Simulation summary

[r2SCAN+U] Sr2CeZrO6 (P21/c): D_calc = 5.60 g/cm3, energy above the convex hull of competing phases = 24 meV/atom